Q: What does r2SCAN+rVV10 give for t-phase ZrO₂ (P42/nmc) with 6.25% Gd (cation-site basis) and 1.56% compensating O vacancies (O-site basis) (+1% biaxial strain relative to the polar phase's (001) plane, lowest-energy orientation for this phase, one Zr₃₀Gd₂O₆₃ SQS cell)?
A: The mean Gd charge state from Bader partitioning, positive for electron loss is 2.23 e, the mean Zr charge state from Bader partitioning, positive for electron loss is 2.69 e and the mean O charge state from Bader partitioning, positive for electron loss is -1.35 e.